formula; system; functional; remark; lowest segregation energy, referenced to a substitutional site in bulk Cu (negative values favour segregation) [eV]
iron impurity at the CSL Σ3 (112)[1-10] symmetric tilt boundary in face-centred cubic copper; one solute atom per 0.63 nm²; RPBE; the same calculation in r2SCAN missed its lab check; 0.00